rev-vdW-DF2 gives NbZnI4 (C2/m, #12) an average DOS within approximately ±0.2 eV of the Fermi level of 0.719 states/eV per atom.
PBEsol gives Zr2Ru3PdSi2Ge (Amm2, #38) (remark: doubtful: the average over energy may be far from the value at the Fermi level itself, and can even change the other way) an average DOS within approximately ±0.2 eV of the Fermi level of 0.645 states/eV per atom.